DFT results

optPBE-vdW predicts that the (110) surface of Mg2FeGa3 (space group Cmcm) (9.0 Å film) has a density of states within about 0.2 eV of the Fermi level of 0.465 states/eV per atom, a spin polarisation near the Fermi level of -22.45 % and a largest spin moment on one atom of 1.968 μB.

rev-vdW-DF2 predicts that La₃W₂N₆ (space group I4/mmm, No. 139) (remark: doubtful: it includes the strain energy of another functional's geometry) has an energy of formation of -1.37 eV/atom.